Calculated properties

At the PBEsol + Kubo-Greenwood level, random substitution of silicon by platinum in diplatinum silicide [#139] (6.1 per 100 lattice sites, or 18% of the Si sites, atoms at rest, averaged over directions) (remark: not checked against measurements; spin-orbit coupling, which is left out, would probably raise it; even the perfect host changes shape in PBEsol, so it may not keep this structure; a cell changed shape, which a film might not allow) shows a residual resistivity of 113 μΩ cm and a residual resistivity per defect concentration of 19 μΩ cm per % of sites. At the PBEsol + Kubo-Greenwood level, vacancies created by randomly removing Si atoms in calcium monosilicide [#63] (6.2 per 100 lattice sites, or 12% of the Si sites, atoms at rest, averaged over directions) (remark: not checked against measurements; the host has few or slow carriers, so it may be off severalfold) shows a residual resistivity of 238 μΩ cm and a residual resistivity per defect concentration of 38 μΩ cm per % of sites. According to r²SCAN + Kubo-Greenwood on PBEsol geometries, random substitution of nitrogen by chlorine in titanium mononitride [#225] (5.8 per 100 lattice sites, or 12% of the N sites, atoms at rest, averaged over directions) (remark: not checked against measurements) has a residual resistivity of 56.8 μΩ cm and a residual resistivity per defect concentration of 9.8 μΩ cm per % of sites. According to r²SCAN + Kubo-Greenwood on PBEsol geometries, randomly located carbon interstitial defects (C_i) in tungsten disilicide [#139] (12.2 per 100 lattice sites, atoms at rest, averaged over directions) (remark: not checked against measurements; the true value may be far higher, owing to localization; the host has few or slow carriers, so it may be off severalfold; the interstitials may not be on their most stable site; another site could change it twofold or more; a cell changed shape, which a film might not allow) has a residual resistivity of 448 μΩ cm and a residual resistivity per defect concentration of 37 μΩ cm per % of sites. At the PBEsol + Kubo-Greenwood level, vacancies created by randomly removing Al atoms in Al₅Mo [#167] (6.2 per 100 lattice sites, or 8% of the Al sites, atoms at rest, averaged over directions) (remark: not checked against measurements; many defects may have changed form on relaxing) shows a residual resistivity of 121 μΩ cm and a residual resistivity per defect concentration of 19 μΩ cm per % of sites. According to r²SCAN + Kubo-Greenwood on PBEsol geometries, amorphous solid PdSi (melt-quenched, atoms at rest) (remark: this method missed its lab check on glasses; a learned potential made the glass) has a residual resistivity of 158 μΩ cm. According to r²SCAN + Kubo-Greenwood on PBEsol geometries, vacancies created by randomly removing Co atoms in cobalt aluminide [#221] (2.8 per 100 lattice sites, or 6% of the Co sites, atoms at rest, averaged over directions) (remark: not checked against measurements; over 15% unsure, as the sampled cells differ; the extrapolation to zero broadening is over 20% unsure) has a residual resistivity of 54.0 μΩ cm and a residual resistivity per defect concentration of 19 μΩ cm per % of sites. According to r²SCAN + Kubo-Greenwood on PBEsol geometries, random substitution of ruthenium by aluminum in ruthenium aluminide [#221] (6.1 per 100 lattice sites, or 12% of the Ru sites, atoms at rest, averaged over directions) (remark: not checked against measurements) has a residual resistivity of 57.0 μΩ cm and a residual resistivity per defect concentration of 9.3 μΩ cm per % of sites.